First-principles data

Within LAK on r2SCAN geometries, an In atom (bonded to 5 O at 2.03 to 2.26 Å) in a-InGaZnO4 at a low density of 4.75 g/cm³ (defect-free quenched configuration #8) (remark: such values missed their lab check, which had only other elements; a learned potential made the glass) is found to have a ¹¹⁵In C_Q of 221 MHz. Within rev-vdW-DF2 on r2SCAN+rVV10 geometries, one N2 molecule in amorphous HfSiO4 (at one cell's bottleneck, in a ring of 3 Hf, 4 Si and 7 O atoms, centred 1.52 Å from the nearest atom of the undisturbed glass, closest contact N to Hf 2.27 Å) (remark: not checked against measurements; a learned potential made the glass) is found to have an E_a for permeation (highest transition state on the easiest route through the glass vs. the free gas) of 1.90 eV and a percolation barrier for diffusion through the glass, measured from the deepest site of 2.16 eV. Within rev-vdW-DF2//r2SCAN+rVV10, the reaction GeH3* → GeH* + H2(g) (elimination from an adsorbed fragment; the group's H leaves with one of its own H atoms) at two bonded surface atoms (Si-GeH3 and Si-H) on H/Si(110) surface, H-covered everywhere but the reaction site (surface cell area 1.25 nm²) (remark: not checked against measurements; the surface rearranged as it relaxed) is found to have a ΔE to the non-interacting products (reaction energy) of 1.08 eV, a reaction energy ΔE before by-product desorption, products adsorbed of 1.01 eV and a product desorption energy of 0.08 eV. the reaction BO* → B* + O* on Ru(0001) was studied in optB88-vdW//rev-vdW-DF2 (remark: the same calculation in rev-vdW-DF2 missed its lab check), where its intrinsic activation energy of the surface step, from the adsorbed reactant equals 1.95 eV. Within r2SCAN+rVV10, a surface O atom (bonded to Si, and to Si of the adsorbate; level with the adsorbate-free surface's top heavy atom) beside the adsorbed product of the step O-H* + SiMe2(NMe2)2 → O-SiMe(NMe2)2* + CH4 on SiO2(101) (α-cristobalite, single SiOH: 4.9 nm⁻²) (adsorption density 0.61 nm⁻²) (remark: the product may have lower forms) is found to have a bond length d(O-Si) of 1.60 angstrom and a surface–adsorbate O–Si bond length of 1.64 angstrom. Within LAK on r2SCAN geometries, an In atom (with a share of the trapped electrons; neighbours O at 2.08, 2.31, 2.38 and 2.38 Å; nearest metal Zn at 2.53 Å; 2.63 Å from the defect) at an O vacancy (charge 0; the missing O was bonded to 2 In and 2 Zn; nearest metals Zn at 1.7 Å, In at 2.2 Å, In at 2.6 Å, Zn at 3.0 Å and Ga at 3.1 Å) in amorphous multicomponent oxide with In, Ga and Zn cations in a mole ratio of 1:1:2 (remark: such values missed their lab check, which had only other elements; a learned potential made the glass) is found to have a ¹¹⁵In C_Q of -438 MHz and an asymmetry η_Q of the quadrupole coupling tensor of 0.24. Within r²SCAN, a Zn atom (bonded to 4 O; 3.68 Å from the defect) at an O vacancy (charge +2; the missing O was bonded to 1 In and 3 Zn; nearest metals Zn at 2.0 Å, Zn at 2.3 Å, In at 2.6 Å, Zn at 2.7 Å and Zn at 3.3 Å) in amorphous InZnO_x (In/Zn = 1/3) (remark: such values missed their lab check; a learned potential made the glass) is found to have a C_Q (e²qQ/h) of ⁶⁷Zn of 30.5 MHz and an asymmetry η_Q of the quadrupole coupling tensor of 0.64. a bilayer of PtSSe (S-Pt-Se from the bottom) on H-MoTe2 midway between AbA BaC and AbA CbA stacking (stacking notation starts at the bottom, capitals mark anions, common in-plane lattice imposed on the layers) was studied in HSE06-D3(BJ) on r2SCAN+rVV10 geometries (remark: not checked against measurements; sensitive to the layer spacing, which this method didn't relax), where its relative stacking energy (AbA BaC set to zero) equals 33.72 meV per unit cell. Within B2GP-PLYP-D3(BJ)//ωB97X-D3(BJ), the gas-phase dissociation RhMe(CO)3 → Rh(CO)3 + CH3 (remark: not checked against measurements) is found to have a bond dissociation energy D_0 of 2.40 eV. polar orthorhombic (Pca21) HfO2 (clamped to the polar phase's (111) plane at -2% biaxial strain, in its own lowest orientation) was studied in HSE06 on r2SCAN+rVV10 geometries (remark: not checked against measurements), where its energy above the polar Pca2_1 film equals 0.0 meV per formula unit. The extrinsic stacking fault on (111) in Ag (Fm-3m) was studied in r²SCAN (remark: rough), where its expansion normal to the fault plane equals 0.02 angstrom. Within r2SCAN-D4//ωB97X-D3(BJ), the electron-induced heterolytic cleavage RhOBr2 → RhOBr⁺ + Br⁻ in the gas phase (remark: not checked against measurements; a ground state's spin is unsure) is found to have a thermochemical reaction threshold ΔE(0 K) of 8.90 eV.